Relaxed structures from a DFT study of the gas-phase protolysis CuCl + HBr → CuBr + HCl

They can include metastable forms and fragments. Learned potentials proposed many of the starting structures.

The products' complex (1 Br, 1 Cl, 1 Cu and 1 H atoms, singlet), relaxed in ωB97X-D3(BJ):
4
pbc="F F F"
Cu -0.071 -0.235 -0.659
Cl 1.2 0.429 1.064
Br -1.39 -0.874 -2.315
H 0.261 0.68 1.91

The reactants' complex (1 Br, 1 Cl, 1 Cu and 1 H atoms, singlet), relaxed in ωB97X-D3(BJ):
4
pbc="F F F"
Cu -0.377 -0.591 -0.342
Cl -0.514 -2.608 -0.87
Br -0.181 1.655 0.268
H 1.072 1.544 0.943
